Computed values

Formula  System  Method  Remark  Electron barrier (interface that the polarization points away from) [eV]  Electron barrier (interface that the polarization points toward) [eV]  Hole barrier (interface that the polarization points away from) [eV]  Hole barrier (interface that the polarization points toward) [eV]
TiN/GaN/TiN stack in short circuit ((0001)-oriented wurtzite film, Ti-terminated (111) electrodes)  8 cation layers thick, rock-salt TiN strained to match the film, abrupt interfaces, single domain  r2SCAN+rVV10  the same calculation in HSE06 missed its lab check; the electrode is strained by up to 6.6%; carriers spilled into the film in r2SCAN+rVV10, so barriers and fields reflect a pinned band edge, not the interface; in GaN, electron barriers came out too high and hole barriers too low  -0.03  0.76  2.34  1.54
shorted SrNbO3(001)/PbZr0.5Ti0.5O3(001)/SrNbO3(001) MFM stack (tetragonal P4mm ferroelectric, NbO2 electrode termination)  17 cation planes thick, ending in PbO, ordered alloy, cubic perovskite SrNbO3 strained to fit the film, abrupt single-domain model  PBEsol with a finer k-mesh on r2SCAN+rVV10 geometries  the same calculation in HSE06 missed its lab check; sensitive to spin; carriers spilled into the film in r2SCAN+rVV10, so barriers and fields reflect a pinned band edge, not the interface  0.18  -0.32  2.23  2.72
a shorted capacitor of wurtzite ZnO (0001) between Nb-ended NbN(111) electrodes  8 cation planes thick, rock-salt NbN strained to fit the film, single domain  r2SCAN+rVV10  the same calculation in HSE06 missed its lab check; an interface reacted; carriers spilled into the film in r2SCAN+rVV10, so barriers and fields reflect a pinned band edge, not the interface  -1.01  -0.01  2.20  1.19
Pt(111)/w-Al0.67Sc0.33N(0001)/Pt(111) capacitor in short circuit  film: 6 cation layers, single domain, alloy ordering: zigzag minority-cation chains, electrodes: FCC Pt strained to film, interfaces: abrupt  LDA on r2SCAN+rVV10 geometries  the same calculation in HSE06 missed its lab check; the film is so thin that its interfaces distort its middle  1.63  1.81  1.19  1.01
a shorted capacitor of polar (Pca21) Hf0.5Zr0.5O2 (001) between V-ended VN(111) electrodes  8 cation planes thick, ordered alloy, rock-salt VN strained to fit the film, abrupt single-domain model, polarization counted from cubic fluorite  RPBE on r2SCAN+rVV10 geometries  the same calculation in HSE06 missed its lab check  1.10  1.42  3.06  2.74
shorted capacitor of wurtzite Al0.67Sc0.33N (0001) on Ti-ended TiN(111) and under Ru(0001)  8 cation planes thick, ordered alloy with zigzag chains of the rarer cation, rock-salt TiN and hcp Ru strained to fit the film, abrupt single-domain model, polarized away from the top interface  PBEsol on r2SCAN+rVV10 geometries  the same calculation in HSE06 missed its lab check; the bottom electrode is strained by up to 5.6%  1.32  1.42  1.52  1.42
short-circuited Mo(111)/Hf0.5Zr0.5O2(001)/Mo(111) capacitor with a polar Pca2_1 film  single-domain ordered-alloy slab with 8 cation planes, bcc molybdenum strained to fit it, atomically abrupt interfaces, polarization measured from the cubic fluorite structure  HSE06 band edges on the r2SCAN+rVV10 line-up  this method missed its lab check; the electrode is strained by up to 6.3%; an electrode reconstructed  1.82  2.61  3.96  3.18
shorted MIM structure with nickel-terminated NiAl(001) plates and a (001)-oriented P4mm BaTiO3 insulator  16 cation planes thick, ending in TiO2 below and BaO above, CsCl-type NiAl strained to fit the film, abrupt single-domain model, polarized toward the top interface  spin-polarized r2SCAN+rVV10 on geometries relaxed without spin  the same calculation in HSE06 missed its lab check; a band edge is near the Fermi level in r2SCAN+rVV10, so carriers may spill into the film  0.28  0.24  1.95  1.99
short-circuited TaN(110)/Hf0.5Zr0.5O2(001)/TaN(110) capacitor with a ferroelectric Pca2_1 film  single-domain ordered-alloy slab with 8 cation planes, rock-salt-structured TaN strained to match it, abrupt contacts, P = 0 for cubic fluorite  PBEsol with a finer k-mesh on r2SCAN+rVV10 geometries  the same calculation in HSE06 missed its lab check  1.43  0.83  2.59  3.20
shorted MIM structure with iridium-terminated IrAl(001) plates and a (001)-oriented P4mm PbTiO3 insulator  TiO2-terminated film of 17 cation planes, IrAl electrodes (CsCl structure) coherently strained to the film, sharp interfaces, monodomain  PBEsol on r2SCAN+rVV10 geometries  the same calculation in HSE06 missed its lab check; the electrode is strained by up to 8.3%; carriers spilled into the film in r2SCAN+rVV10, so barriers and fields reflect a pinned band edge, not the interface  0.53  -0.26  1.13  1.92
short-circuited W(110)/Hf0.5Zr0.5O2(001)/W(110) capacitor with a polar Pca2_1 film  film: ordered alloy of 8 cation planes, electrodes: bcc W strained to the film, interfaces: abrupt, single domain, P reference: cubic fluorite, added O at top interface: 1/6 per outermost cation, P direction: toward top interface  LDA on r2SCAN+rVV10 geometries  the same calculation in HSE06 missed its lab check  1.31  1.55  2.68  2.45
capacitor stack at 0 V (film: wurtzite Al0.67Sc0.33N (0001), both electrodes: Zr-terminated ZrB2 (0001))  thickness 8 cation layers, zigzag-chain ordering of the minority cation, ZrB2 in the AlB2 structure strained to the film's in-plane lattice, single domain, abrupt interfaces  PBEsol on r2SCAN+rVV10 geometries  the same calculation in HSE06 missed its lab check; carriers spilled into the film in r2SCAN+rVV10, so barriers and fields reflect a pinned band edge, not the interface  -0.37  0.96  3.31  1.98
WZ AlN(0001) between (0001)-oriented rhenium plates with no voltage across them  8 cation planes thick, hcp Re strained to fit the film, abrupt single-domain model  TASK on r2SCAN+rVV10 geometries  the same calculation in HSE06 missed its lab check  3.40  3.63  2.62  2.39
TiN/o-ZrO2/TiN stack in short circuit ((001)-oriented Pca2_1 film, Ti-terminated (111) electrodes)  thickness: 8 cation planes, electrodes: TiN (B1) strained to the film, model: abrupt single-domain, P reference: cubic fluorite  TASK on r2SCAN+rVV10 geometries  the same calculation in HSE06 missed its lab check; a band edge is near the Fermi level in r2SCAN+rVV10, so carriers may spill into the film  1.01  0.16  4.14  4.98
a shorted capacitor of polar (Pca21) Hf0.5Zr0.5O2 (001) between NbN(001) electrodes  8 cation planes thick, ordered alloy, rock-salt NbN strained to fit the film, abrupt single-domain model, polarization counted from cubic fluorite  PBEsol with a finer k-mesh on r2SCAN+rVV10 geometries  the same calculation in HSE06 missed its lab check; the electrode is strained by up to 6.6%; the film became distorted at an interface  1.83  1.10  2.20  2.93
WZ AlN(0001) between (0001)-oriented ruthenium plates with no voltage across them  8 cation planes thick, hcp Ru strained to fit the film, abrupt single-domain model  LDA on r2SCAN+rVV10 geometries  the same calculation in HSE06 missed its lab check; sensitive to the k-mesh  2.62  2.79  1.70  1.54
a shorted capacitor of wurtzite GaN (0001) between Ir(111) electrodes  8 cation planes thick, fcc Ir strained to fit the film, abrupt single-domain model  RPBE on r2SCAN+rVV10 geometries  the same calculation in HSE06 missed its lab check; in GaN, electron barriers came out too high and hole barriers too low  0.87  1.41  1.15  0.60
a shorted capacitor of wurtzite ZnO (0001) between Si-ended CoSi2(111) electrodes  8 cation planes thick, fluorite-type CoSi2 strained to fit the film, abrupt single-domain model  HSE06 band edges on the r2SCAN+rVV10 line-up  this method missed its lab check; an electrode reconstructed; carriers spilled into the film in r2SCAN+rVV10, so barriers and fields reflect a pinned band edge, not the interface  -0.66  0.25  3.20  2.29
Pt(001)/P4mm-PbTiO3(001)/Pt(001) junction in short circuit  16 cation planes thick, ending in TiO2 below and PbO above, fcc Pt strained to fit the film, abrupt single-domain model, polarized toward the top interface  r2SCAN+rVV10  the same calculation in HSE06 missed its lab check  1.00  0.94  1.05  1.11
HfN/o-Hf0.5Zr0.5O2/HfN stack in short circuit ((001)-oriented Pca2_1 film, Hf-terminated (111) electrodes)  single-domain ordered-alloy slab with 8 cation planes, rock-salt-structured HfN strained to match it, abrupt contacts, P = 0 for cubic fluorite  PBEsol with a finer k-mesh on r2SCAN+rVV10 geometries  the same calculation in HSE06 missed its lab check; the electrode is strained by up to 5.3%; the film became distorted at an interface  0.73  0.45  3.29  3.57
TaN/o-HfO2/TaN stack in short circuit ((001)-oriented Pca2_1 film, Ta-terminated (111) electrodes)  thickness: 8 cation planes, electrodes: TaN (B1) strained to the film, model: abrupt single-domain, P reference: cubic fluorite  PBEsol with a finer k-mesh on r2SCAN+rVV10 geometries  the same calculation in HSE06 missed its lab check; an electrode reconstructed  1.07  1.69  3.35  2.73
shorted SrVO3(001)/KNbO3(001)/SrVO3(001) MFM stack (tetragonal P4mm ferroelectric, SrO electrode termination)  single-domain NbO2-terminated slab, 17 cation layers thick, cubic perovskite SrVO3 constrained to the slab's in-plane lattice, abrupt contacts  spin-polarized r2SCAN+rVV10 on geometries relaxed without spin  the same calculation in HSE06 missed its lab check; sensitive to the k-mesh; carriers spilled into the film in r2SCAN+rVV10, so barriers and fields reflect a pinned band edge, not the interface  -0.25  -0.37  2.22  2.34
shorted LaNiO3(001)/BaTiO3(001)/LaNiO3(001) MFM stack (tetragonal P4mm ferroelectric, LaO electrode termination)  single-domain TiO2-terminated slab, 17 cation layers thick, cubic perovskite LaNiO3 constrained to the slab's in-plane lattice, abrupt contacts  RPBE on r2SCAN+rVV10 geometries  the same calculation in HSE06 missed its lab check; carriers spilled into the film in r2SCAN+rVV10, so barriers and fields reflect a pinned band edge, not the interface  0.46  -0.36  1.42  2.24
Pt(001)/P4mm-BaTiO3(001)/Pt(001) junction in short circuit  21 cation planes thick, ending in TiO2, fcc Pt strained to fit the film, abrupt single-domain model  TASK on r2SCAN+rVV10 geometries  the same calculation in HSE06 missed its lab check; carriers spilled into the film in r2SCAN+rVV10, so barriers and fields reflect a pinned band edge, not the interface  0.48  -0.27  2.13  2.88
Al(001)/P4mm-PbZr0.5Ti0.5O3(001)/Al(001) junction in short circuit  17 cation planes thick, ending in (Zr,Ti)O2, ordered alloy, fcc Al strained to fit the film, abrupt single-domain model  RPBE on r2SCAN+rVV10 geometries  the same calculation in HSE06 missed its lab check; carriers spilled into the film in r2SCAN+rVV10, so barriers and fields reflect a pinned band edge, not the interface  -0.22  0.52  2.70  1.96
shorted SrRuO3(001)/PbTiO3(001)/SrRuO3(001) MFM stack (tetragonal P4mm ferroelectric, RuO2 electrode termination)  17 cation planes thick, ending in PbO, cubic perovskite SrRuO3 strained to fit the film, abrupt single-domain model, with Sr in place of all the outermost cations at its top interface, polarized toward the top interface  RPBE on r2SCAN+rVV10 geometries  the same calculation in HSE06 missed its lab check; carriers spilled into the film in r2SCAN+rVV10, so barriers and fields reflect a pinned band edge, not the interface  0.96  -0.31  0.72  1.99
a shorted capacitor of tetragonal (P4mm) PbTiO3 (001) between Ni-ended NiAl(001) electrodes  17 cation planes thick, ending in TiO2, CsCl-type NiAl strained to fit the film, abrupt single-domain model  RPBE on r2SCAN+rVV10 geometries  the same calculation in HSE06 missed its lab check; carriers spilled into the film in r2SCAN+rVV10, so barriers and fields reflect a pinned band edge, not the interface  0.58  -0.42  1.14  2.14
shorted SrRuO3(001)/BaTiO3(001)/SrRuO3(001) MFM stack (tetragonal P4mm ferroelectric, RuO2 electrode termination)  9 cation planes thick, ending in BaO, cubic perovskite SrRuO3 strained to fit the film, abrupt single-domain model, polarity named as it started  r2SCAN+rVV10  the same calculation in HSE06 missed its lab check; the film is so thin that its interfaces distort its middle; the film lost most of its polarization as it relaxed  0.72  0.66  1.46  1.52
shorted SrIrO3(001)/BaTiO3(001)/SrIrO3(001) MFM stack (tetragonal P4mm ferroelectric, IrO2 electrode termination)  single-domain BaO-terminated slab, 17 cation layers thick, cubic perovskite SrIrO3 constrained to the slab's in-plane lattice, abrupt contacts  RPBE on r2SCAN+rVV10 geometries  the same calculation in HSE06 missed its lab check; a band edge is near the Fermi level in r2SCAN+rVV10, so carriers may spill into the film  0.74  0.01  1.14  1.87
WN/o-ZrO2/WN stack in short circuit ((111)-oriented Pca2_1 film, N-terminated (0001) electrodes)  tFE = 6 cation layers, WN (NiAs type) strained to the FE, abrupt interfaces, single domain, P referenced to Fm-3m fluorite  LDA on r2SCAN+rVV10 geometries  the same calculation in HSE06 missed its lab check; an electrode reconstructed  3.11  2.32  0.58  1.37
a shorted capacitor of tetragonal (P4mm) PbTiO3 (001) between Rh-ended RhAl(001) electrodes  17 cation planes thick, ending in TiO2, CsCl-type RhAl strained to fit the film, abrupt single-domain model  r2SCAN+rVV10  the same calculation in HSE06 missed its lab check; the electrode is strained by up to 7.8%; carriers spilled into the film in r2SCAN+rVV10, so barriers and fields reflect a pinned band edge, not the interface  0.79  -0.31  1.21  2.31
Au(111)/w-Al0.67Sc0.33N(0001)/Au(111) capacitor in short circuit  film: 8 cation layers, single domain, alloy ordering: zigzag minority-cation chains, electrodes: FCC Au strained to film, interfaces: abrupt  RPBE on r2SCAN+rVV10 geometries  the same calculation in HSE06 missed its lab check; an electrode reconstructed  1.90  1.24  0.83  1.49